At the r2SCAN+rVV10 with HSE06 band edges level, CuCl (110) covered by AlN (11-20) shows a valence band offset (AlN relative to CuCl) of -2.16 eV and a conduction band offset (AlN relative to CuCl) of 1.12 eV.

According to r2SCAN+rVV10 with HSE06 band edges, MgSiN2 (120) covered by Mg2SiO4 (100) has a valence band offset (Mg2SiO4 relative to MgSiN2) of -2.08 eV and a conduction band offset (Mg2SiO4 relative to MgSiN2) of -0.889 eV.

At the r2SCAN+rVV10 with HSE06 band edges level, R-3m CdCl2(0001) on Fm-3m CaF2(111) shows a valence band offset (CdCl2 relative to CaF2) of 0.699 eV and a conduction band offset (CdCl2 relative to CaF2) of -3.93 eV.

At the r2SCAN+rVV10 with HSE06 band edges level, t-ZrO2 (100) covered by Y2O3 (110) shows a valence band offset (Y2O3 relative to ZrO2) of -0.231 eV and a conduction band offset (Y2O3 relative to ZrO2) of -0.245 eV.

According to r2SCAN+rVV10 with HSE06 band edges, HfSiO4 (100) covered by Te (10-10) has a valence band offset (Te relative to HfSiO4) of 3.59 eV and a conduction band offset (Te relative to HfSiO4) of -3.29 eV.

According to r2SCAN+rVV10 with HSE06 band edges, LaOF (001) covered by WSe2 (0001) has a valence band offset (WSe2 relative to LaOF) of 1.69 eV and a conduction band offset (WSe2 relative to LaOF) of -3.28 eV.

According to r2SCAN+rVV10 with HSE06 band edges, Pnma NaMgF3(101) on R-3m RbLaO2(10-14) has a valence band offset (NaMgF3 relative to RbLaO2) of -3.46 eV and a conduction band offset (NaMgF3 relative to RbLaO2) of 1.40 eV.

According to r2SCAN+rVV10 with HSE06 band edges, La2Si2O7 (011) covered by SnO (001) has a valence band offset (SnO relative to La2Si2O7) of 1.82 eV and a conduction band offset (SnO relative to La2Si2O7) of -4.89 eV.

At the r2SCAN+rVV10 with HSE06 band edges level, Fm-3m K2Pt(111) on P-4m2 InGaSb2(100) [zincblende (110)] shows a valence band offset (K2Pt relative to InGaSb2) of -0.434 eV and a conduction band offset (K2Pt relative to InGaSb2) of 1.28 eV.

At the r2SCAN+rVV10 with HSE06 band edges level, cubic La2O3 (110) covered by ThO2 (110) shows a valence band offset (ThO2 relative to La2O3) of -0.124 eV and a conduction band offset (ThO2 relative to La2O3) of 0.997 eV.

At the r2SCAN+rVV10 with HSE06 band edges level, Fm-3m KCl(110) on R-3m KPrO2(10-14) (remark: 4f levels left out) shows a valence band offset (KCl relative to KPrO2) of -1.71 eV and a conduction band offset (KCl relative to KPrO2) of -0.143 eV.

According to r2SCAN+rVV10 with HSE06 band edges, cubic CdS (110) covered by Lu2O3 (110) has a valence band offset (Lu2O3 relative to CdS) of -0.898 eV and a conduction band offset (Lu2O3 relative to CdS) of 2.71 eV.

According to r2SCAN+rVV10 with HSE06 band edges, CuInSe2 (110) covered by WS2 (0001) has a valence band offset (WS2 relative to CuInSe2) of 0.0734 eV and a conduction band offset (WS2 relative to CuInSe2) of 0.836 eV.

At the r2SCAN+rVV10 with HSE06 band edges level, Fm-3m BaS(100) on P213 FeSi(100), fit 3 shows a valence band offset (BaS relative to FeSi) of -1.48 eV and a conduction band offset (BaS relative to FeSi) of 0.126 eV.

According to r2SCAN+rVV10 with HSE06 band edges, SrHfO3 (001) covered by LaTaO4 (100) has a valence band offset (LaTaO4 relative to SrHfO3) of -1.57 eV and a conduction band offset (LaTaO4 relative to SrHfO3) of -2.31 eV.

According to r2SCAN+rVV10 with HSE06 band edges, Fm-3m NaCl(100) on Fd-3m MgIn2S4(100) has a valence band offset (NaCl relative to MgIn2S4) of -0.742 eV and a conduction band offset (NaCl relative to MgIn2S4) of 3.22 eV.